We ran TASK on ordered CuIn₀.₅Ga₀.₅O₂ [No. 164] and found that its calculated difference between the minimum direct gap and the fundamental gap with the TASK functional is 0.60 eV.

When BaMgO2 [P3121] is calculated with TASK, the calculated difference between the minimum direct gap and the fundamental gap with the TASK functional is 0.10 eV.

We ran TASK on ordered Ga₀.₈Al₀.₂As [No. 82] and found that its calculated difference between the minimum direct gap and the fundamental gap with the TASK functional is 0.00 eV.

When Si11As6H6F4 [P3] is calculated with TASK, the calculated difference between the minimum direct gap and the fundamental gap with the TASK functional is 0.08 eV.